{"formula": "TiPd₈In₂ intermetallic", "sg": "No. 12", "xc": "r2SCAN meta-GGA", "nearest neighbours (Ti–Pd) [Å]": 2.68, "nearest neighbours (Pd–In) [Å]": 2.70, "nearest neighbours (Pd–Pd) [Å]": 2.71}
{"formula": "C₄H₈N₂O₂S", "sg": "No. 2", "xc": "r²SCAN+rVV10", "mean electron mass [electron masses]": 4.60}
{"formula": "BaIr2GaP", "sg": "I4mm", "xc": "r2SCAN meta-GGA", "mean Bader basin volume (Ba) [Å³]": 25.9, "mean Bader basin volume (Ir) [Å³]": 20.8, "mean Bader basin volume (Ga) [Å³]": 18.6, "mean Bader basin volume (P) [Å³]": 17.7}
{"formula": "Mo₄GaTe₄S₄", "sg": "No. 216", "xc": "r2SCAN meta-GGA", "effective density of valence states at 300 K [per cm³]": 1.8e+20, "distance to the next valence band of its spin [eV]": 0.00, "distance to the valence top of the other spin [eV]": 0.01}
{"formula": "Pt₉AgGa₂ intermetallic", "sg": "No. 123", "xc": "r2SCAN meta-GGA", "field gradient Vzz (Ga) [×10²¹ V/m²]": -0.69, "field gradient's asymmetry (Ga)": 0.00, "quadrupole coupling size (Ga) [MHz]": 2.87, "highest NQR line (Ga) [MHz]": 1.44}
{"formula": "C₆H₁₈HgMnN₄Sb₂Se₅", "sg": "No. 2", "xc": "HSE06 hybrid DFT", "computed band gap [eV]": 2.15}
{"formula": "Sc₂Zn₃Al₃ intermetallic", "sg": "No. 6", "xc": "r2SCAN meta-GGA", "permittivity at 633 nm (ε1)": -5.4, "permittivity at 633 nm (ε2)": 24}
{"formula": "TiIr₄Al₃ intermetallic", "sg": "No. 139", "xc": "r2SCAN meta-GGA", "computed band gap with spin-orbit coupling [eV]": 0.00}
{"formula": "In₄Ge (indium germanide)", "sg": "No. 12", "xc": "r2SCAN meta-GGA", "colour CIELAB (L*)": 93, "colour CIELAB (a*)": 0.00, "colour CIELAB (b*)": -1, "colour CIELAB (C*)": 1}
{"formula": "Fr₄CaMg₃F₁₂ (francium calcium magnesium fluoride)", "sg": "No. 166", "xc": "r²SCAN shifted to the HSE06 gap", "onset of direct absorption at 1 per μm [eV]": 8.49, "computed onset above band gap [eV]": 0.06, "onset of direct absorption at 10 per μm [eV]": 9.36, "direct absorption at 589 nm [per μm]": 0.00, "efficiency of an ideal solar cell 0.5 μm thick by direct absorption [%]": 0.0}
{"formula": "CsTl₂In₃Br₆ (cesium thallium indium bromide)", "sg": "No. 12", "xc": "r²SCAN+SOC", "r2SCAN gap with the coupling [eV]": 2.03}
{"formula": "C₄H₄CoN₂O₆V₂", "sg": "No. 15", "xc": "r²SCAN+rVV10", "energy of formation [eV per atom]": -1.08}